First-principles data

an As dangling bond (backed by one Al, one Ga and one In) near the interface of Al2O3 on As-terminated In0.5Ga0.5As(001), 1.0 Å into the In0.5Ga0.5As from interface 2, the lower As-terminated (001) face of In0.5Ga0.5As against Al2O3, total charge 0, reaction: As-H + HCl → As-Cl + H2 by r2SCAN meta-GGA (remark: one path at one site in one model; an end point may not be fully relaxed; the path dips below its end; not checked against measurements) → final-state energy E_FS measured from the neutral passivated site and gas-phase HCl at infinite separation 0.68 eV